Relaxed structures from a DFT study of interstitial B near the interface of HfO2/SiO2 on Si(001) (model 2)

They can include metastable forms and reference structures, such as a clean host or a free molecule. Learned potentials proposed many of the starting structures, and made any amorphous part.

A periodic cell (BH4Hf33O130Si122, net moment 1 μB), relaxed in r2SCAN:
290
Lattice="10.8885 0 0 0 10.8885 0 -0.2638 -0.329 39.0348" pbc="T T T"
O 7.916 8.008 0.23
O 2.614 2.594 0.341
O 2.717 8.043 0.27
Si 7.304 1.631 0.646
Si 1.616 6.879 0.616
Si 8.995 9.194 0.582
Si 1.525 1.438 0.722
Si 8.922 3.448 0.724
Si 6.792 6.929 0.74
Si 3.806 9.184 0.748
Si 3.69 3.723 0.822
Si 10.746 8.029 1.747
Si 5.418 2.533 1.859
Si 7.982 5.249 1.917
Si 10.728 2.546 1.96
Si 2.627 10.739 2.026
Si 2.575 5.316 2.107
Si 5.324 8.069 2.134
Si 8.059 10.777 2.06
Si 9.423 6.649 3.21
Si 4.047 1.213 3.313
Si 6.652 3.927 3.332
Si 1.187 9.351 3.269
Si 9.485 1.166 3.402
Si 1.158 3.947 3.364
Si 3.984 6.641 3.431
Si 6.669 9.464 3.432
Si 2.626 2.584 4.646
Si 8.082 8.018 4.645
Si 8.063 2.571 4.673
Si 5.334 5.263 4.746
Si 10.721 5.328 4.696
Si 2.568 8.027 4.68
Si 10.811 10.691 4.735
Si 5.31 10.782 4.782
Si 1.296 1.202 6.034
Si 1.231 6.662 6.049
Si 6.719 6.657 6.035
Si 6.711 1.244 6.081
Si 3.955 3.922 6.081
Si 9.393 3.941 6.056
Si 3.932 9.377 6.067
Si 9.42 9.353 6.071
Si 5.353 2.592 7.439
Si 10.8 2.57 7.375
Si 2.598 5.31 7.415
Si 8.051 5.304 7.421
Si 5.329 8.007 7.39
Si 10.784 8.006 7.432
Si 2.61 10.744 7.439
Si 8.057 10.74 7.414
Si 3.997 1.209 8.768
Si 9.435 1.222 8.754
Si 1.25 3.934 8.762
Si 6.707 3.963 8.807
Si 9.419 6.649 8.78
Si 3.971 6.664 8.785
Si 1.247 9.374 8.794
Si 6.694 9.359 8.758
Si 2.645 2.588 10.098
Si 8.12 2.613 10.139
Si 10.766 5.281 10.129
Si 8.06 8.008 10.132
Si 5.346 10.724 10.111
Si 10.741 10.715 10.126
Si 5.336 5.316 10.16
Si 2.623 8.033 10.167
Si 1.254 1.209 11.383
Si 6.749 1.198 11.407
Si 3.999 3.924 11.503
Si 1.216 6.646 11.478
Si 6.72 6.665 11.523
Si 4.008 9.401 11.527
Si 9.386 9.36 11.531
Si 9.459 3.967 11.579
Si 2.578 -0.088 12.784
Si 0.014 2.547 12.823
Si 5.432 2.525 12.782
Si 2.592 5.299 12.811
Si 10.734 7.971 12.885
Si 5.413 8.064 12.891
Si 8.026 10.769 12.857
Si 8.043 5.321 12.953
Si 9.488 1.211 14.129
Si 3.962 1.279 14.116
Si 3.998 6.654 14.114
Si 1.257 9.387 14.121
Si 6.717 3.839 14.264
Si 1.364 3.873 14.252
Si 6.663 9.508 14.343
Si 9.345 6.715 14.39
Si 4.951 4.928 15.343
Si 10.541 4.951 15.413
Si 2.808 8.198 15.393
Si 3.386 3.145 15.454
Si 10.647 10.572 15.46
Si 8.375 2.684 15.557
Si 4.877 10.571 15.565
Si 8.282 8.489 15.717
O 9.417 3.885 15.933
O 3.87 9.327 15.932
O 9.528 9.503 16.037
H 0.407 0.326 16.636
O 0.469 5.34 16.747
O 2.095 7.484 16.667
H 5.252 5.281 16.761
O 8.057 1.895 16.947
O 5.068 0.438 17.006
O 3.803 2.744 17.021
O 7.565 8.34 17.199
Si 1.21 6.484 17.558
Si 4.667 1.719 17.932
O 0.04 7.35 18.244
Si 7.623 1.476 18.456
O 7.568 10.729 18.528
O 6.106 2.101 18.619
O 2.176 5.65 18.565
Si 7.608 9.115 18.633
O 3.908 7.482 19.112
O 3.62 1.523 19.181
O 8.95 8.656 19.415
O 4.252 10.004 19.421
O 8.678 2.054 19.547
O 6.375 8.522 19.539
Si 10.373 7.913 19.642
Si 3.111 6.216 19.741
Si 4.801 8.572 19.909
Si 3.681 0.35 20.263
O 4.234 5.21 20.277
O 0.626 8.773 20.328
O 10.506 3.838 20.566
O 9.978 6.604 20.591
Si 9.681 2.433 20.804
O 6.838 5.809 20.828
O 2.26 -0.109 20.939
O -0.133 1.176 20.996
O 2.061 6.579 20.953
Si 5.453 5.155 21.341
O 4.613 0.696 21.526
O 4.304 8.413 21.463
O 5.576 3.597 21.719
O 7.035 10.473 21.703
Hf 0.303 5.267 21.833
Hf 8.306 6.712 21.776
Hf 2.001 8.532 21.768
Si 1.053 0.57 21.907
O 8.802 2.505 22.175
O 9.201 8.635 22.169
Si 5.756 0.216 22.519
Si 7.852 9.417 22.644
O 6.934 8.025 22.723
O 0.728 10.057 22.707
O 5.121 5.84 22.822
O 1.726 1.617 22.887
O 9.27 5.452 22.881
O 0.068 3.718 23.044
O 0.618 7.403 23.009
O 2.097 5.054 23.166
O 6.185 1.477 23.455
Hf 5.47 3.426 23.643
O 2.988 8.219 23.577
Hf 5.001 7.742 23.666
O 5.484 9.992 23.703
Hf 9.181 3.375 23.918
O 8.47 10.235 23.909
Hf 1.701 3.209 24.101
Hf 10.397 8.941 24.05
O 3.737 2.691 24.317
O 7.237 3.989 24.302
Hf 1.986 6.606 24.508
O 8.965 7.808 24.958
Hf 6.814 0.254 25.2
O -0.047 2.455 25.189
O 3.827 6.517 25.231
O 8.331 1.878 25.252
O 6.17 7.405 25.34
O 0.651 5.279 25.359
O 0.184 10.305 25.462
O 0.674 7.873 25.675
O 5.248 4.25 25.88
O 9.135 4.505 25.914
O 2.136 3.406 26.118
Hf 9.937 6.406 26.084
Hf 9.862 0.849 26.23
O 5.886 1.837 26.189
Hf 3.948 2.564 26.415
Hf 7.216 3.477 26.388
Hf 7.405 8.602 26.522
O 5.705 10.013 26.526
O 8.301 10.503 26.584
Hf 5.181 6.173 26.744
Hf 0.29 3.794 26.944
O 3.187 0.798 27.16
Hf 1.235 9.484 27.207
O 3.076 8.674 27.334
O 8.975 7.559 27.49
O 9.723 2.425 27.595
O 6.879 5.118 27.554
O 0.029 0.112 27.939
O -0.14 5.602 27.857
O 6.156 7.67 27.901
Hf 4.516 9.997 28.145
O 3.8 6.016 28.244
O 3.822 3.266 28.326
O 7.321 2.674 28.37
O 1.127 2.757 28.491
O 0.78 8.08 28.579
Hf 2.743 1.595 29.119
O 6.487 9.98 29.101
Hf 9.946 7.072 29.247
Hf 2.731 7.518 29.244
O 2.358 10.252 29.207
O 4.649 0.817 29.273
Hf 10.385 1.584 29.309
Hf 6.628 1.109 29.546
Hf 7.169 4.428 29.482
O 4.391 8.518 29.691
O 8.891 5.354 29.752
O 8.713 0.601 29.86
Hf 4.046 4.563 29.928
Hf 6.322 7.957 29.933
O 5.854 5.873 29.984
O 8.432 8.19 30.107
O 5.648 3.131 30.225
O 1.181 1.151 30.439
O 2.622 5.834 30.479
O 2.871 2.996 30.82
O 10.389 2.899 30.982
O -0.141 6.446 30.998
O 10.567 9.725 31.04
O 2.082 8.172 31.149
Hf 1.624 10.12 31.166
Hf 8.652 9.989 31.252
O 6.803 1.11 31.495
O 7.796 3.817 31.477
Hf 9.712 4.762 31.582
O 6.731 9.154 31.681
O 3.404 -0.13 31.954
Hf 1.276 2.633 31.97
O 4.846 4.587 32.12
Hf 6.184 2.87 32.17
Hf 1.566 6.495 32.248
O 0.799 4.528 32.453
O 5.465 7.241 32.461
O 0.993 0.679 32.88
Si 4.738 5.895 33.09
Si 6.142 8.602 33.086
O 8.765 10.284 33.239
O 8.982 5.424 33.28
Si 4.115 -0.002 33.378
O 4.936 1.457 33.431
O 3.206 6.226 33.357
O 0.515 7.43 33.629
O 5.066 9.63 33.715
O 7.323 8.36 34.172
O 6.18 3.115 34.331
Si 1.535 0.837 34.401
O 1.581 2.537 34.357
O 5.648 5.656 34.404
O 2.959 0.111 34.525
Si 8.473 9.473 34.606
B 5.249 2.006 34.745
Si 9.229 5.07 34.819
O 10.219 3.77 34.891
Si -0.054 7.551 35.12
O 9.837 8.821 35.209
Si 6.305 4.48 35.272
Si 0.809 3.522 35.488
O 0.607 0.375 35.622
O 7.857 4.7 35.58
O 9.927 6.284 35.597
O 1.61 4.873 35.757
O 7.845 10.337 35.841
O 1.232 7.501 36.137
O 5.489 4.38 36.624
O 0.675 2.649 36.837
Si 1.872 6.141 36.763
O 3.489 6.22 36.928
Si 0.143 1.122 36.998
O 9.431 1.091 37.102
Si 8.281 -0.04 37.311
Si 4.613 5.278 37.63
O 7.057 0.647 38.141
O 1.119 5.843 38.182
O 8.959 9.646 38.189
O 0.788 0.465 38.318
H 9.039 3.51 38.375
O 3.858 4.192 38.522
O 5.652 6.18 38.463
H 4.179 9.432 38.571

A periodic cell (BH4Hf33O130Si122, charge +3), relaxed in r2SCAN:
290
Lattice="10.8885 0 0 0 10.8885 0 -0.2638 -0.329 39.0348" pbc="T T T"
O 7.906 8.016 0.207
O 2.726 8.098 0.244
O 2.614 2.597 0.357
Si 7.305 1.659 0.62
Si 1.615 6.942 0.576
Si 8.978 9.208 0.55
Si 1.527 1.447 0.749
Si 8.928 3.47 0.706
Si 6.794 6.927 0.723
Si 3.822 9.222 0.736
Si 3.699 3.731 0.792
Si 10.739 8.057 1.736
Si 5.421 2.545 1.858
Si 7.991 5.262 1.917
Si 10.721 2.565 1.962
Si 2.635 10.747 2.043
Si 8.048 10.795 2.035
Si 2.575 5.348 2.052
Si 5.325 8.079 2.118
Si 9.43 6.662 3.194
Si 4.054 1.225 3.308
Si 6.654 3.939 3.321
Si 1.172 3.972 3.328
Si 1.18 9.363 3.26
Si 9.474 1.175 3.385
Si 3.976 6.653 3.4
Si 6.67 9.472 3.407
Si 2.623 2.598 4.634
Si 8.081 8.023 4.635
Si 8.054 2.575 4.67
Si 5.322 5.271 4.73
Si 10.726 5.336 4.682
Si 2.559 8.03 4.671
Si 10.799 10.7 4.728
Si 5.312 10.784 4.776
Si 1.287 1.212 6.013
Si 9.393 3.946 6.033
Si 1.226 6.665 6.037
Si 6.71 6.662 6.013
Si 3.926 9.38 6.047
Si 6.705 1.245 6.071
Si 3.95 3.93 6.066
Si 9.414 9.356 6.057
Si 5.339 2.59 7.433
Si 10.789 2.571 7.367
Si 2.588 5.308 7.411
Si 8.041 5.303 7.406
Si 5.318 8.005 7.381
Si 10.772 8.004 7.427
Si 2.597 10.745 7.425
Si 8.048 10.736 7.412
Si 9.425 1.219 8.74
Si 1.237 3.93 8.75
Si 6.681 9.354 8.745
Si 3.983 1.204 8.752
Si 6.699 3.957 8.789
Si 9.405 6.642 8.765
Si 3.96 6.661 8.77
Si 1.239 9.371 8.777
Si 2.627 2.577 10.093
Si 8.103 2.601 10.134
Si 5.321 5.306 10.148
Si 10.749 5.27 10.124
Si 8.042 7.997 10.126
Si 5.329 10.715 10.105
Si 10.728 10.707 10.119
Si 2.607 8.024 10.16
Si 1.237 1.198 11.373
Si 6.73 1.185 11.396
Si 3.982 3.912 11.485
Si 1.199 6.636 11.464
Si 6.7 6.65 11.506
Si 9.37 9.349 11.513
Si 3.989 9.39 11.514
Si 9.44 3.952 11.568
Si 2.554 -0.105 12.785
Si -0.011 2.525 12.826
Si 5.409 2.51 12.777
Si 2.57 5.282 12.801
Si 8.014 5.301 12.942
Si 5.392 8.047 12.883
Si 10.712 7.955 12.876
Si 8.005 10.75 12.853
Si 9.466 1.181 14.126
Si 3.941 1.26 14.105
Si 3.98 6.631 14.097
Si 1.229 9.37 14.114
Si 1.348 3.85 14.238
Si 6.693 3.82 14.256
Si 6.643 9.482 14.33
Si 9.317 6.693 14.364
Si 4.934 4.916 15.342
Si 10.5 4.917 15.387
Si 2.785 8.171 15.378
Si 3.373 3.128 15.451
Si 10.622 10.545 15.47
Si 8.341 2.647 15.555
Si 4.853 10.541 15.554
Si 8.261 8.458 15.713
O 9.387 3.848 15.915
O 3.846 9.299 15.92
O 9.5 9.475 16.043
H 0.378 0.297 16.649
O 0.404 5.323 16.729
O 2.079 7.447 16.653
H 5.234 5.272 16.759
O 8.018 1.862 16.95
O 5.047 0.399 16.999
O 3.792 2.722 17.016
O 7.552 8.285 17.201
Si 1.17 6.455 17.521
Si 4.636 1.679 17.919
O 0.008 7.347 18.206
Si 7.582 1.419 18.447
O 2.108 5.592 18.533
O 7.549 10.67 18.53
O 6.068 2.04 18.636
Si 7.566 9.06 18.63
O 3.562 1.457 19.145
O 3.896 7.374 19.083
O 4.145 9.911 19.398
O 6.322 8.492 19.539
O 8.864 8.545 19.476
O 8.639 1.973 19.555
Si 10.336 7.865 19.607
Si 3.067 6.122 19.698
Si 4.745 8.497 19.87
Si 3.634 0.293 20.227
O 4.163 5.088 20.244
O 0.559 8.742 20.323
O 10.467 3.722 20.592
O 9.973 6.55 20.564
Si 9.642 2.312 20.802
O 6.772 5.731 20.756
O 2.026 6.515 20.915
O 2.239 -0.168 20.969
O 10.731 1.075 21.007
Si 5.405 5.046 21.273
O 4.236 8.325 21.429
O 4.599 0.663 21.456
Hf 8.243 6.665 21.649
O 5.576 3.503 21.692
Hf 1.985 8.459 21.687
Hf 0.233 5.177 21.803
O 7.01 10.481 21.834
Si 1.024 0.489 21.93
O 8.775 2.35 22.194
O 9.084 8.658 22.297
Si 5.649 0.194 22.545
O 6.79 7.899 22.587
Si 7.645 9.294 22.738
O 0.703 9.958 22.71
O 9.148 5.378 22.766
O 5.059 5.7 22.792
O 1.647 1.534 22.954
O 0.572 7.27 22.963
O -0.027 3.694 23.112
O 2.056 4.94 23.116
O 5.997 1.455 23.527
O 2.893 8.127 23.521
Hf 5.38 3.539 23.622
Hf 4.902 7.705 23.587
O 5.285 9.923 23.651
Hf 9.084 3.257 23.903
Hf 10.417 8.76 23.952
Hf 1.601 3.139 24.144
O 7.186 3.942 24.308
O 7.915 9.84 24.252
O 3.673 2.824 24.368
Hf 1.99 6.475 24.436
O 8.984 7.577 24.871
O -0.154 2.341 25.249
O 3.826 6.527 25.206
O 6.167 7.475 25.228
Hf 6.597 0.364 25.276
O 8.233 1.803 25.291
O 0.658 5.156 25.329
O -0.048 10.166 25.401
O 0.689 7.755 25.609
O 5.247 4.36 25.901
O 9.107 4.382 25.957
Hf 9.981 6.237 26.043
O 5.808 1.929 26.249
O 2.005 3.293 26.183
Hf 9.767 0.77 26.312
Hf 7.626 8.533 26.271
Hf 7.172 3.523 26.408
O 5.623 9.992 26.43
Hf 3.899 2.758 26.472
O 8.154 10.478 26.63
Hf 5.249 6.288 26.708
Hf 0.195 3.618 27.036
Hf 1.083 9.305 27.046
O 3.304 0.995 27.246
O 2.998 8.915 27.328
O 9.142 7.611 27.363
O 6.906 5.191 27.54
O 9.714 2.207 27.773
O -0.148 5.501 27.835
O 6.464 7.75 27.755
O 0.031 -0.057 27.918
Hf 4.495 10.255 28.113
O 3.911 6.236 28.235
O 7.281 2.75 28.39
O 3.782 3.524 28.366
O 1.088 2.643 28.574
O 0.848 8.022 28.564
O 6.499 10.217 29.071
Hf 2.851 1.808 29.238
Hf 10.021 7.019 29.178
Hf 2.816 7.707 29.24
O 4.76 1.078 29.256
O 2.595 10.492 29.377
Hf 10.544 1.311 29.512
Hf 7.19 4.538 29.487
O 4.535 8.664 29.547
Hf 6.662 1.274 29.663
Hf 6.484 8.162 29.737
O 8.949 5.374 29.762
O 8.643 8.34 29.934
Hf 4.115 4.787 29.964
O 5.98 6.098 29.982
O 8.636 0.745 30.193
O 5.669 3.373 30.302
O 2.667 6.042 30.474
O 1.419 1.338 30.628
O -0.093 10.277 30.738
O 2.954 3.266 30.904
O -0.154 6.571 31.005
O 10.48 2.907 31.093
O 2.138 8.351 31.131
Hf 8.927 9.951 31.252
Hf 1.945 10.316 31.287
O 7.87 3.791 31.426
Hf 9.748 4.799 31.607
O 6.973 9.109 31.606
O 6.279 1.178 31.734
O 3.809 0.01 31.822
Hf 1.366 2.817 32.076
O 4.96 4.917 32.228
Hf 1.562 6.672 32.229
Hf 6.197 3.285 32.376
O 0.812 4.71 32.47
Si 5.099 0.424 32.623
O 5.347 7.566 32.679
O 1.451 0.704 33.015
Si 6.363 8.748 33.081
O 8.96 10.308 33.206
O 8.969 5.504 33.262
Si 4.697 6.18 33.261
O 3.128 6.362 33.398
O 4.83 1.819 33.535
O 0.616 7.833 33.531
O 5.627 10.124 33.564
O 6.698 3.645 34.214
O 7.529 8.41 34.152
O 1.29 2.727 34.34
Si 1.657 1.096 34.56
O 5.508 5.951 34.619
Si 8.621 9.569 34.625
B 4.11 1.996 34.701
Si 9.197 5.353 34.852
O 3.211 1.044 35.041
O 10.021 3.961 35.098
Si 0.13 7.796 35.065
Si 6.412 4.798 35.304
O 9.996 9.036 35.29
O 10.121 6.513 35.428
Si 0.638 3.684 35.575
O 0.719 0.434 35.664
O 7.852 5.375 35.732
O 1.557 4.967 35.75
O 7.883 10.434 35.788
O 1.421 7.631 36.055
O 5.571 4.353 36.59
Si 1.919 6.228 36.731
O 0.651 2.716 36.865
O 3.529 6.188 36.92
Si 0.17 1.169 37.03
O 9.462 1.117 37.092
Si 8.295 0.005 37.293
Si 4.65 5.221 37.597
O 7.058 0.699 38.097
O 1.098 5.969 38.119
O 8.931 9.665 38.157
O 0.799 0.488 38.337
H 9.046 3.538 38.359
O 3.886 4.104 38.446
O 5.655 6.128 38.47
H 4.199 9.487 38.569

A periodic cell (BH4Hf33O130Si122, charge +3), relaxed in r2SCAN:
290
Lattice="10.8885 0 0 0 10.8885 0 -0.2638 -0.329 39.0348" pbc="T T T"
O 7.904 7.985 0.233
O 2.701 8.083 0.29
O 2.622 2.567 0.411
Si 8.977 9.179 0.545
Si 7.332 1.636 0.597
Si 1.6 6.916 0.592
Si 8.947 3.453 0.698
Si 6.785 6.888 0.702
Si 3.811 9.204 0.737
Si 1.534 1.414 0.779
Si 3.697 3.715 0.815
Si 10.732 8.037 1.764
Si 5.438 2.517 1.86
Si 7.994 5.236 1.918
Si 10.721 2.548 1.979
Si 8.05 10.774 2.04
Si 2.567 5.329 2.082
Si 5.321 8.051 2.11
Si 2.644 10.721 2.077
Si 9.422 6.639 3.201
Si 4.066 1.209 3.317
Si 6.658 3.917 3.322
Si 1.167 3.951 3.345
Si 1.177 9.343 3.277
Si 9.469 1.157 3.392
Si 3.974 6.638 3.409
Si 6.668 9.446 3.397
Si 2.627 2.578 4.649
Si 8.076 8.003 4.645
Si 8.052 2.558 4.684
Si 5.325 5.252 4.736
Si 10.72 5.319 4.698
Si 2.558 8.014 4.69
Si 10.796 10.684 4.742
Si 5.319 10.762 4.784
Si 1.284 1.196 6.023
Si 9.39 3.93 6.045
Si 1.222 6.647 6.048
Si 6.705 6.645 6.021
Si 6.705 1.226 6.08
Si 3.95 3.916 6.072
Si 9.409 9.339 6.063
Si 3.927 9.367 6.056
Si 5.337 2.575 7.444
Si 10.789 2.557 7.381
Si 2.587 5.292 7.423
Si 8.039 5.29 7.419
Si 5.316 7.991 7.394
Si 10.767 7.99 7.44
Si 2.596 10.731 7.437
Si 8.048 10.72 7.426
Si 9.422 1.207 8.749
Si 3.979 1.192 8.761
Si 1.234 3.92 8.759
Si 6.696 3.944 8.796
Si 3.957 6.649 8.779
Si 9.4 6.63 8.777
Si 6.678 9.342 8.754
Si 1.236 9.357 8.783
Si 2.625 2.567 10.106
Si 8.1 2.589 10.145
Si 10.746 5.261 10.138
Si 8.036 7.987 10.143
Si 5.326 10.706 10.117
Si 10.727 10.696 10.13
Si 5.32 5.296 10.159
Si 2.602 8.012 10.171
Si 1.234 1.189 11.379
Si 6.725 1.178 11.406
Si 3.981 3.907 11.492
Si 1.194 6.629 11.475
Si 6.692 6.641 11.52
Si 9.366 9.344 11.522
Si 3.984 9.38 11.52
Si 9.434 3.943 11.575
Si -0.017 2.512 12.837
Si 5.406 2.507 12.791
Si 2.569 5.276 12.812
Si 2.552 10.777 12.796
Si 5.381 8.04 12.9
Si 10.709 7.95 12.89
Si 8 10.745 12.867
Si 8.013 5.295 12.958
Si 9.46 1.176 14.138
Si 3.936 1.256 14.108
Si 3.969 6.626 14.117
Si 1.224 9.37 14.119
Si 1.351 3.834 14.234
Si 6.69 3.819 14.268
Si 6.636 9.478 14.334
Si 9.315 6.689 14.373
Si 4.934 4.916 15.359
Si 10.508 4.911 15.394
Si 2.767 8.169 15.404
Si 3.373 3.126 15.466
Si 10.619 10.542 15.486
Si 8.336 2.644 15.577
Si 4.844 10.54 15.573
Si 8.251 8.454 15.73
O 9.387 3.847 15.907
O 3.839 9.295 15.916
O 9.498 9.466 16.033
H 0.375 0.292 16.663
O 0.45 5.299 16.706
O 2.031 7.471 16.662
H 5.239 5.273 16.772
O 5.03 0.413 16.997
O 8.012 1.865 16.959
O 3.787 2.724 17.018
O 7.527 8.29 17.192
Si 1.169 6.437 17.546
Si 4.626 1.684 17.942
O -0.028 7.27 18.225
Si 7.575 1.421 18.469
O 2.152 5.581 18.506
O 7.515 10.674 18.501
O 6.061 2.053 18.629
Si 7.555 9.066 18.635
O 3.882 7.405 19.047
O 3.547 1.466 19.149
O 8.886 8.592 19.422
O 4.167 9.941 19.384
O 6.314 8.488 19.524
O 8.636 1.963 19.56
Si 10.316 7.854 19.62
Si 3.086 6.139 19.69
Si 4.734 8.512 19.858
Si 3.627 0.298 20.238
O 4.211 5.131 20.22
O 0.563 8.736 20.281
O 10.43 3.75 20.564
O 9.929 6.566 20.594
Si 9.636 2.333 20.82
O 6.815 5.738 20.777
O 2.024 6.515 20.882
O 2.227 -0.169 20.952
O 10.74 1.108 21.011
Si 5.433 5.066 21.277
O 4.216 8.33 21.403
O 4.592 0.681 21.455
O 5.591 3.519 21.677
Hf 1.966 8.456 21.681
Hf 0.235 5.167 21.823
Hf 8.253 6.644 21.752
O 6.989 10.477 21.808
Si 1.023 0.495 21.933
O 8.755 2.358 22.195
O 9.072 8.66 22.274
Si 5.639 0.192 22.545
O 6.78 7.907 22.591
Si 7.637 9.304 22.721
O 0.684 9.955 22.682
O 9.201 5.355 22.837
O 5.072 5.716 22.785
O 0.566 7.279 22.933
O 1.677 1.506 22.966
O -0.005 3.616 23.048
O 2.037 4.954 23.083
O 6.005 1.448 23.52
O 2.88 8.138 23.502
Hf 5.414 3.539 23.617
Hf 4.893 7.721 23.593
O 5.263 9.91 23.626
Hf 9.115 3.242 23.925
Hf 10.408 8.775 23.955
Hf 1.61 3.142 24.13
O 7.918 9.858 24.226
O 3.677 2.857 24.317
O 7.221 3.936 24.294
Hf 1.98 6.486 24.424
O 8.975 7.577 24.838
O -0.149 2.342 25.248
O 3.816 6.55 25.188
O 6.161 7.493 25.215
Hf 6.629 0.385 25.285
O 8.249 1.809 25.311
O 0.636 5.148 25.264
O -0.058 10.178 25.385
O 0.675 7.759 25.575
O 5.27 4.395 25.833
O 9.11 4.379 25.964
Hf 9.977 6.234 26.018
O 5.817 1.962 26.209
O 2.006 3.312 26.154
Hf 7.632 8.538 26.264
Hf 9.783 0.78 26.361
Hf 3.914 2.796 26.421
Hf 7.176 3.537 26.418
O 5.637 10.026 26.423
O 8.177 10.47 26.623
Hf 5.251 6.315 26.696
Hf 0.196 3.618 27.032
Hf 1.072 9.33 27.036
O 3.344 1.047 27.228
O 9.125 7.572 27.344
O 2.989 8.988 27.316
O 6.883 5.205 27.53
O 6.468 7.785 27.733
O 9.725 2.224 27.805
O -0.107 5.514 27.792
O 0.071 -0.032 27.91
Hf 4.51 10.315 28.12
O 3.898 6.343 28.202
O 3.828 3.612 28.254
O 7.268 2.757 28.404
O 1.101 2.643 28.547
O 0.827 8.042 28.545
O 6.524 10.28 29.07
Hf 2.896 1.912 29.186
Hf 10.035 6.985 29.169
O 4.774 1.125 29.273
Hf 2.8 7.844 29.258
O 2.643 10.51 29.381
Hf 7.19 4.562 29.494
O 4.573 8.709 29.536
Hf 10.605 1.388 29.615
Hf 6.672 1.307 29.733
O 9.005 5.289 29.729
Hf 6.522 8.22 29.72
Hf 4.114 4.932 29.856
O 6.043 6.182 29.939
O 8.711 8.373 29.895
O 8.648 0.772 30.237
O 5.602 3.453 30.238
O 2.683 6.174 30.45
O 1.585 1.427 30.682
O 2.895 3.485 30.652
O -0.032 10.416 30.735
O -0.187 6.53 31.008
O 10.544 2.89 31.11
O 2.03 8.418 31.133
Hf 9.01 9.967 31.239
Hf 2.053 10.39 31.323
O 7.765 3.828 31.445
Hf 9.767 4.712 31.603
O 7.061 9.109 31.592
O 6.17 1.277 31.812
O 3.944 -0.233 31.899
Hf 1.663 2.913 32.133
O 4.907 5.086 32.103
Hf 1.532 6.702 32.205
Hf 5.979 3.351 32.3
O 0.876 4.72 32.464
O 5.382 7.633 32.69
Si 5.113 0.404 32.805
O 1.487 0.682 33.046
O 3.662 2.759 33.065
Si 6.469 8.748 33.073
Si 4.662 6.271 33.21
O 9.028 10.299 33.208
O 9.026 5.35 33.314
O 3.104 6.497 33.395
O 0.504 7.727 33.557
O 5.847 10.123 33.645
B 4.028 1.694 33.833
O 7.645 8.34 34.121
O 6.424 3.511 34.201
O 1.156 2.704 34.402
Si 1.698 1.128 34.571
O 5.439 5.928 34.572
Si 8.668 9.549 34.605
O 3.284 1.227 34.902
Si 9.145 5.288 34.912
Si 0.057 7.739 35.092
Si 6.282 4.727 35.24
O 9.955 3.937 35.33
O 10.025 9.05 35.338
O 9.988 6.509 35.512
O 0.882 0.393 35.74
Si 0.597 3.632 35.658
O 7.733 5.255 35.686
O 1.534 4.916 35.805
O 7.899 10.394 35.781
O 1.355 7.581 36.083
O 5.431 4.315 36.544
Si 1.872 6.196 36.747
O 0.684 2.671 36.963
O 3.479 6.204 36.982
O 9.526 1.045 37.09
Si 0.24 1.11 37.053
Si 8.333 -0.035 37.262
Si 4.608 5.212 37.587
O 7.108 0.675 38.093
O 1.066 5.939 38.159
O 8.936 9.626 38.167
O 0.81 0.424 38.398
H 9.075 3.521 38.356
O 5.671 6.082 38.446
O 3.868 4.116 38.494
H 4.174 9.468 38.566
